Calculated properties

the gas-phase addition RuOF4 + N2H4 → Ru(NH2NH)(OH)F4 by ωB97X-D3(BJ) → Hirshfeld charge on the Ru in the first reactant 1.00 e, H-N distance (reacting bond in the second reactant) 1.02 Å, H-N Mayer bond order (reacting bond in the second reactant) 0.99
the gas-phase reaction Ru(dmbd)(CO)2 + Si(CH3)(OSiH3)3 → Ru(Si(OSiH3)3)(dmbd)(CH3)(CO)2, second reactant: a molecular model of a methyl; surface modeled: a low-k organosilicate; dmbd: 2,3-dimethylbutadiene by ωB97X-D3(BJ) → Hirshfeld charge on the Ru in the first reactant 0.30 e, Si-C distance (reacting bond in the second reactant) 1.84 Å, Si-C Mayer bond order (reacting bond in the second reactant) 1.22, Hirshfeld charge on the Si at the reaction site in the second reactant 0.57 e